At the rev-vdW-DF2//PBE0-D3(BJ) level, the gas-phase reaction SiCl3OH → SiCl3O + H (remark: not checked against measurements) shows a ΔrH(298 K) of 499.9 kJ mol⁻¹.

At the RPBE//rev-vdW-DF2 level, the reaction Al(Me-amd)* → Al* + Me-amd* on Al/Rh-terminated RhAl(110) (Me-amd: N,N'-dimethylacetamidinate) (remark: DFT didn't follow the whole path) shows a reaction barrier measured from the adsorbed reactant of 2.07 eV.

According to ωB97M-V/SMD//B3LYP-D4, the second transition state in the aqueous cleavage of the Si-Si bond of SiH(SiH3)2-SiH3 (a cluster model of silicon) by water (3 further explicit waters, in pure water, direct path with no adduct; at this point: 2 H transfers) has an intrinsic atomic orbital partial charge on the central silicon atom of 0.66 e and an IAO charge on the leaving Si of -0.08 e.

According to PBEsol ΔSCF on r²SCAN+rVV10 geometries, a C atom (in C2H5; bonded to 2 H and C, and to 2 Ru of the surface) of reacted GaEt3 (split into C2H5Ga (on Ru) and 2 × C2H5 (on Ru)) on bare Ru(0001) (coverage 0.99 per nm²) (remark: not checked against measurements; other products may be lower) has a core-level C 1s binding-energy shift (relative to C bonded to 2 H, C and Ga in gaseous GaEt3, after adding the adsorbate-free surface's work function) of -0.24 eV.

At the rev-vdW-DF2 level, Ti(CH3NCH2)(N(CH3)2)2Cp adsorbed on N/Ti-terminated TiN(100) (remark: this method missed its lab check) shows a formation energy referenced to solid Ti and gas-phase CH₄, NH₃ and H₂ of 7.93 eV.

According to PBEsol, Sc-doped tetragonal (P42/nmc) Hf₀.₂₅Zr₀.₇₅O₂ with Sc on 6.25% of cation sites and compensating vacancies on 1.56% of O sites (zero stress, one Zr₂₃Hf₇Sc₂O₆₃ special quasirandom structure (SQS)) (remark: not checked against measurements) has a shortest pseudocubic lattice parameter of 5.061 Å, an intermediate pseudocubic lattice constant of 5.061 Å and a maximum pseudocubic lattice parameter of 5.151 Å.

At the HSE06 on r²SCAN geometries level, an O atom (bonded to 3 In and 1 Ga; 2.74 Å from the defect) at interstitial H (charge +1; as a hydroxyl; nearest metals Ga at 2.3 Å, In at 2.5 Å, In at 2.8 Å, In at 3.1 Å and Zn at 3.2 Å) in amorphous InGaZnO₄ generated with a cooling rate of 3 K/ps (remark: such values missed their lab check; a learned potential made the glass) shows a ¹⁷O quadrupolar coupling constant C_Q of -1.83 MHz.

At the rev-vdW-DF2 level, the reaction Co(CO)4* → Co(CO)3* + CO* on Si-terminated CoSi2(111) precovered with 16.1 Si per nm² (1.12 nm² cell) (remark: this method puts whole depositions too far uphill) shows a reaction energy E_rxn, non-interacting separate adsorbates of 0.67 eV.

At the r²SCAN-D4//ωB97X-D3(BJ) level, dissociative electron attachment to gas-phase Sc(SH)₃ forming SH⁻ and Sc(SH)₂ (remark: not checked against measurements) shows a reaction threshold energy from thermochemistry at 0 K of 1.78 eV.

According to ωB97X-D3(BJ), the reactant complex of the gas-phase ligand exchange IrCp(CO)2 + Al(CH3)3 → Ir(CH3)(CO)2 + Al(CH3)2Cp (spin-zero state) has an Al–C separation for the bond created by the reaction of 3.24 Å and an Al-C Mayer bond order (bond formed by the reaction) of 0.06.

According to transition-state theory on optB88-vdW//r²SCAN+rVV10, the reaction Ge-H* + SiMe3(NMe2) → Ge-NMe2* + SiHMe3 (SiMe3(NMe2) = (dimethylamino)trimethylsilane) on Ge(100)-(2×1), with one H on each dimer atom (1.28 nm² cell, gas at 10 Pa) (remark: r2SCAN+rVV10 missed its lab check on sticking probabilities; with estimated vibrations) has a base-10 logarithm of the unimolecular rate constant from the adsorbed state in s⁻¹ at 250 °C of -4.5.

According to rev-vdW-DF2 on r²SCAN+rVV10 geometries, one NO molecule in densified non-crystalline SiO₂ (lowest-energy interstitial site of one cell, centre 2.51 Å from the nearest pristine host atom, shortest contact with the host N···O 2.57 Å) (remark: not checked against measurements; the glass is a bond-switching model; the search can miss sites where the gas takes an electron or reacts) has a solution energy E_sol (gas-phase reference, negative = bound) of 0.17 eV.

At the RPBE//rev-vdW-DF2 level, adsorbed W(CH₃NCH₂)(N(CH₃)₂) on W(110) (remark: the same calculation in rev-vdW-DF2 missed its lab check) shows a formation energy referenced to solid W and gas-phase CH₄, NH₃ and H₂ of 3.98 eV.

According to ωB97M-V//PBE0-D3(BJ), the gas-phase reaction Ga(OEt)3 → GaH(OEt)2 + MeCHO (remark: not checked against measurements) has a Δ‡H at 298 K (one step) of 148.9 kJ mol⁻¹, a Gibbs activation energy of the one-step reaction at 298 K and 1 bar of 148 kJ mol⁻¹, a Gibbs activation energy of the one-step reaction at 500 K and 1 bar of 147 kJ mol⁻¹ and a Gibbs activation energy of the one-step reaction at 700 K and 1 bar of 145 kJ mol⁻¹.

According to r²SCAN molecular dynamics, a lattice C atom given an initial recoil energy in SiC [P6₃mc, no. 186] (single 42.8 eV recoil event, 4H structure, one of the nonequivalent lattice sites, 4-fold coordinated by Si, 192-atom simulation cell, T = 0 K, initial velocity ~3° from directly toward a bonded atom, at 3° to a nearest-neighbor direction and 68° to the c-axis, aimed 0.1 Å wide of the Si atom 1.9 Å ahead) has a recoil atom kinetic energy after 272.76 fs of 0.14 eV.

According to HSE06, interstitial N in monoclinic HfO2 [P21/c] (net spin 0 μB at charge +1 and 1 μB at charge 0, in a metastable form at charge 0) (remark: depends on the cell's size; from an extrapolated curve; such values missed their lab check) has a Franck–Condon shift dFC in charge state 0, from the geometry of charge state +1 of 0.66 eV and a Huang-Rhys parameter for charge state 0, from the relaxed geometry of charge state +1 of 16.